{"formula": "tetragonal dibarium magnesium disilicate", "xc": "DFT-r2SCAN", "splitting of the top two valence bands [eV]": 0.00}
{"formula": "tetragonal strontium palladium platinum germanide Sr₂Pd₄PtGe₃", "sg": "P-4m2", "xc": "DFT-r2SCAN", "real part of the dielectric constant at a wavelength of 633 nm": -6.2, "Im(ε) at 633 nm": 13}
{"formula": "C6H15BrN3NaO3", "sg": "P31c", "xc": "r2SCAN+rVV10", "occupation n_2p per C atom": 2.6, "centre of gravity of the occupied C 2p states with respect to the top of the valence band [eV]": -5.06, "occupation n_2p per O atom": 4.7, "centre of gravity of the occupied O 2p states with respect to the top of the valence band [eV]": -3.71, "occupation n_2p per N atom": 4.1, "centre of gravity of the occupied N 2p states with respect to the top of the valence band [eV]": -3.81}
{"formula": "orthorhombic BaGeSe₃", "sg": "Cmce", "xc": "r2SCAN + SOC", "spin splitting ΔE_VB [meV]": 0.00, "linear-in-k valence-band spin-splitting parameter [eV Å]": 0.00, "conduction-band spin splitting [meV]": 0.00, "SOC-induced spin-splitting parameter α (conduction band) [eV Å]": 0.00}
{"formula": "TlErGeBr6", "sg": "P312", "xc": "r2SCAN+rVV10", "remark": "4f levels left out", "formation energy relative to the convex hull [meV atom⁻¹]": 28, "calculated density [g/cm³]": 4.96, "E_form (SOC) [eV atom⁻¹]": -1.312}
{"formula": "Co3Se4", "sg": "C2/m", "xc": "DFT-r2SCAN", "solar absorptance of an opaque sample [%]": 50, "light transmittance τ_v of a 10 nm layer [%]": 27, "bandwidth of hyperbolic dispersion [eV]": 0.00, "⟨ε_2^inter⟩ (800–2500 nm)": 26}
{"formula": "orthorhombic Ba-Mg-In compound Ba₃MgIn", "sg": "Cmcm", "xc": "DFT-r2SCAN", "mean Bader charge on barium atoms [e]": 0.87, "mean Bader charge on magnesium atoms [e]": -0.86, "mean Bader charge on indium atoms [e]": -1.76}
{"formula": "Ca2RhZn6", "sg": "P-3m1", "xc": "DFT-r2SCAN", "second-order elastic constant C11 [GPa]": 107, "second-order elastic constant C12 [GPa]": 38.2, "second-order elastic constant C13 [GPa]": 62.4, "second-order elastic constant C33 [GPa]": 101, "second-order elastic constant C44 [GPa]": 34.8, "second-order elastic constant C14 [GPa]": 21.3}